{"compound": "adsorbate-free β-Ga2O3(010)", "system": "surface Ga atom (bonded to 3 O, and to O of the adsorbate; 0.1 Å above the adsorbate-free surface's top heavy atom) beside intact adsorbed hexafluoroacetylacetone (enol), adsorbate coverage of 0.73 per nm²", "method": "PBEsol ΔSCF on r²SCAN+rVV10 geometries", "remark": "its lab check passed, but had no case like this; the surface is metastable, as it has a lower form; at best metastable, as a reacted form is lower; a bond of the surface opens", "XPS chemical shift of Ga 2p3/2 from the substrate component [eV]": 0.48}